ordered inverse spinel Zn₂SnO₄ (P4₁22, #91), Y substitutional on Sn | HSE06 | r_min(Y–O), charge state q = +1 2.16 Å | off-centre displacement of the Y atom at charge +1 0.26 Å | r_min(Y–O), charge state q = -1 2.16 Å | off-centre displacement of the Y atom at charge -1 0.10 Å